At the PBE0-D3(BJ)//ωB97X-D3(BJ) level, the dissociation of AlF3(C2H4) into AlF2(C2H4) and F in the gas phase (remark: not checked against measurements) shows a bond dissociation energy at 0 K of 5.92 eV.

According to HSE06 + transition-state theory with a kT/h prefactor, an oxygen vacancy near the a-Al2O3/β-Ga2O3(-201) interface (1.0 Å into the amorphous Al2O3 from interface 2, total charge +1, reaction: H in the O vacancy → the vacancy + H on a nearby anion) (remark: one path at one site in one model; not checked against measurements) has an order of magnitude, log10(k/s⁻¹), of the forward rate with zero-point vibrational energy correction at 125 °C of -24.0 and an order of magnitude, log10(k/s⁻¹), of the forward rate with zero-point vibrational energy correction at 400 °C of -8.7.

At the transition-state theory on HSE06-D3(BJ)//r2SCAN+rVV10 level, the reaction O-H* + Hf(MeCp)2Me(OMe) → O-Hf(MeCp)2(OMe)* + CH4 (Hf(MeCp)2Me(OMe) = methoxo(methyl)bis(methylcyclopentadienyl)hafnium) at a full inhibitor layer of butylphosphonic acid (bound by BuPO3H2 + OH* → PC4H10O3* + H2O; 3.3 per nm²), less one molecule per cell, on a-HfO2 (6.7 OH/nm²) (surface cell area 1.19 nm², p = 10 Pa) (remark: not checked against measurements; a product has no bond to the surface, and might desorb; a surface atom is drawn up, over an unknown barrier; an unconfirmed saddle; one patch of a glass that a learned potential made; with estimated vibrations) shows a log10 of the back-reaction rate constant in s⁻¹ at 250 °C of 1.2.

According to RPBE//r2SCAN+rVV10, the reaction O(surface) + F2(g) → 2 F(surface) + 1/2 O2(g) on fluorinated MgO(111) surface (13.1 bridging F/nm²) after substitution of 1.1 O/nm² with 2 F per O (A = 0.92 nm² per surface cell) (remark: not checked against measurements; a rebuilt layer, which a real surface needn't reach) has a ΔE_r averaged over coverage from 0 to this value of -3.52 eV.

At the detailed balance with unit sticking on r2SCAN+rVV10//rev-vdW-DF2 level, C2H4 adsorbed on the Si-terminated (10-11) surface of hexagonal MoSi2 (remark: the same calculation in rev-vdW-DF2 missed its lab check on binding energies) shows a log10 k_des(200 °C) in s⁻¹ of -0.2, a log10 k_des(300 °C) in s⁻¹ of 2.7 and a log10 k_des(400 °C) in s⁻¹ of 4.8.

According to r2SCAN+rVV10, perovskite SrTiO3 with 4 Zr for Ti in 8 formula units (one quasi-random cell, stress-free, space group Cc) (remark: not checked against measurements) has a maximum O displacement from the ideal position of 0.53 Å.

According to r2SCAN+rVV10, a Cl atom (in ClMoO2; bonded to Mo) of the adsorbed product of the step MoO2Cl2 → MoO2Cl* + Cl* on pristine Ir(111) (areal coverage of 0.98 per square nanometer) (remark: the product may have lower forms) has a Cl-Mo bond distance of 2.26 Å and a Δz above the uppermost heavy atom of the adsorbate-free surface of 3.9 Å.

At the PBE0-D3(BJ)//ωB97X-D3(BJ) level, the gas-phase dissociative ionization e⁻ + MoCp(OMe) → Mo(OMe)⁺ + Cp + 2 e⁻ (remark: not checked against measurements) shows a thermodynamic threshold (T = 0 K) of 11.24 eV.